crystal, space group, case, method, remark, result
AgAuTe, C2/m, -, LDA, -, computed band gap 0.00 eV
Ga3PAs2 (010), "Cmc2_1, #36", slab thickness = 10.2 Å, r²SCAN+SOC, -, E_vac − E_CBM 3.82 eV
CoNiCu3, "Cm, #8", -, r²SCAN+rVV10, -, D(E) averaged from about 0.4 eV below to about 0.4 eV above E_F 0.633 states/eV per atom; spin polarisation of the electronic states near the Fermi level -42.65 %; maximum spin magnetic moment on a single atom 1.932 μB
Si4Ge3Sn, "Amm2, #38", "neutral vacancy on the Si sublattice (next to 4 Si), supercell of 32 atoms", GAM, -, computed E_gap (HOMO-LUMO) 0.000 eV
Mg14NbGa, "P-6m2, #187", "neutral vacancy on the Mg sublattice (next to 12 Mg), supercell of 32 atoms", PBEsol+DMFT, -, largest long-lived d-shell local moment in the paramagnetic state 0.488 μB; maximum equal-time d-shell moment 2.006 μB
WPt2, "Immm, #71", -, OFR2, -, D(E) averaged from about 0.4 eV below to about 0.4 eV above E_F 0.518 states/eV per atom
V2CoPd, "P4/mmm, #123", -, SevenNet-l3i5 (machine-learned potential), -, B_0 194 GPa
FrPbCO3F, P-6m2, "(11-20) surface, 13.5 Å film", N12-SX, -, E_vac − E_CBM 1.41 eV
Nb2Se3Te, P-6m2, "Cl substituting for Te, 1 in 6", HISS, -, D(E) averaged from about 0.4 eV below to about 0.4 eV above E_F 0.612 states/eV per atom
YAlSi2, "P-3m1, #164", "neutral vacancy on the Y sublattice, vs. pure elements, 32 atoms/cell", PBEsol, doubtful, formation energy 3.43 eV
Hf4C3, R-3m, "(11-20) surface, 8.2 Å film", PBEsol, -, work function 3.39 eV
InGa5P3As3, "P3m1, #156", "neutral Li at an interstitial site, supercell of 36 atoms", r2SCAN, -, maximum atomic displacement in the host lattice 0.301 Å